Calculated properties

strontium zinc oxide SrZnO₂ in No. 63 by rigid-ion Morse (force field) (remark: doubtful: the cell is unstable against strain in DFT) -> bulk modulus 97 GPa
magnesium bismuth telluride MgBi₂Te₄ in No. 166 by SevenNet-l3i5+D3(BJ) (machine-learned potential) -> bulk modulus 37 GPa
TaCu in P-6m2 by vdW-DF -> bulk modulus 150 GPa
KNa₂TlBrCl₃ in No. 6 by HSE03 -> bulk modulus 20 GPa